Simulation summary

At the HSE06 level, an Y substitutional on Al in alpha-Al₂O₃ (space group No. 167) (charge +1, spin 1/2, about C1 symmetry, nucleus: Al with 5 O at 1.79 to 2.00 Å, 2.34 Å from the atom with the most spin) (remark: the sign means little, as η is near 1) shows an e²qQ/h of ²⁷Al of -6.85 MHz and an EFG asymmetry parameter η of 1.